rev-vdW-DF2 gives conversion of the ring species cyclo[C(CHCH)CHCHCHCH]* to cyclo[C(CHC)CHCHCHCH]* with release of H* onto Ru(0001) a C-H distance in the transition state (breaking bond) of 1.61 Å, a magnitude of the transition state's imaginary frequency (rigid slab) of 809 cm-1, a net Bader charge on the adsorbate in the transition state of -0.83 e and a zero-point correction to the forward barrier of -0.12 eV.

rev-vdW-DF2 predicts that CH₃C(O)₂CHC(CH)O* + O* → CH₃C(O)₂CHC(C)O* + OH* on Mo(110) has a C-H distance in the transition state (breaking bond) of 1.51 Å, a H-O distance in the transition state (forming bond) of 1.18 Å, a magnitude of the transition state's imaginary frequency (rigid slab) of 1313 cm-1, a net Bader charge on the adsorbate in the transition state of -3.52 e and a zero-point correction to the forward barrier of -0.10 eV.